transition-state theory on r²SCAN+rVV10 (no better than guessing on published processes) gives the initial uptake of Hf(NO3)4 after the inhibitor (dimethylamino)trimethylsilane (100 Pa; a full layer wherever it stays) on clean W(110) vs. a-Si3N4 bearing 4.3 NH2/nm² and 4.3 NH/nm² (precursor gas at 10 Pa) (remark: this method missed its lab check on sticking probabilities; first steps on ideal surfaces, not a film's selectivity; one patch of a glass that a learned potential made; the slab has a lower form; this approach missed its lab check on selectivity; uptake on Si3N4 may be too high; uptake on W(110) may be too high) a log10 of the uptake rate on W(110) over that on Si3N4 (150 °C) of 0.0, a log10 of the uptake rate on W(110) over that on Si3N4 (250 °C) of 0.7 and a log10 of the uptake rate on W(110) over that on Si3N4 (350 °C) of 1.7.